Calculated properties

* MgAl2SnO6 in R3: DFT (r2SCAN) distance to the next valence band 0.00 eV
* KSnMoF6 in P3: r²SCAN+U sizes of spin moments (with spin-orbit coupling, Mo) 1.68 μB
* C11H11ClNO5Re in Pc: hybrid DFT (HSE06) calculated least direct gap 3.84 eV, calculated band gap with spin-orbit coupling 3.69 eV, calculated least direct gap with spin-orbit coupling 3.73 eV
* LiScCr$_2$O$_8$ in I$\bar{4}$m2: r²SCAN with spin–orbit coupling valence spin splitting 0.00 meV, conduction spin splitting 0.00 meV
* LiCd2InSe4 in Cm: r²SCAN+rVV10 electron density of states mass 0.16 m_e, effective density of conduction states at 300 K 1.7e+18 per cm³, distance to the next conduction band 1.08 eV, hole mass 0.97 m_e, hole density of states mass 1.2 m_e, effective density of valence states at 300 K 3.3e+19 per cm³
* Mg$_4$P$_6$N$_{12}$Te in I$\bar{4}$3m: DFT (r2SCAN) gap slope with pressure 55.1 meV/GPa, calculated gap slope with log volume -8.46 eV, calculated least direct gap slope with log volume -8.46 eV, hydrostatic bulk modulus 153 GPa
* Y$_2$MoO$_6$ in I4$_1$/acd: DFT (r2SCAN) bulk over shear modulus 2.78, longitudinal sound speed 5.87 km/s, transverse sound speed 2.89 km/s, mean sound speed 3.25 km/s, Debye temperature 413 K, minimum lattice thermal conductivity 1.2 W/(m K)
* La$_2$AuGa in Amm2: DFT (r2SCAN) mean Bader charge (La) 1.37 e, mean Bader charge (Au) -1.60 e, mean Bader charge (Ga) -1.15 e
* ScCoCuIn in F$\bar{4}$3m: DFT (r2SCAN) shear modulus 60.0 GPa, Young's modulus 152 GPa, Poisson ratio 0.26, density 7.32 g/cm³, hydrostatic bulk modulus 108 GPa, universal anisotropy index 0.94
* La$_2$Pd$_4$Ga$_3$Sb in P$\bar{4}$m2: DFT (r2SCAN) states at the Fermi level per eV per atom of its element (Sb 5p) 0.29
* Ba$_3$Er$_4$O$_9$ in R32: DFT (r2SCAN) hole mass (in the ab plane) 5.2 m_e, hole mass (along c) 1.9 m_e
* RbMgTiBr6 in C2/c: r²SCAN+U+rVV10 electron density of states mass 8.4 m_e, effective density of conduction states at 300 K 6.1e+20 per cm³, distance to the next conduction band of its spin 0.00 eV, distance to the conduction bottom of the other spin 0.67 eV, hole mass 7.0 m_e, hole density of states mass 5.9 m_e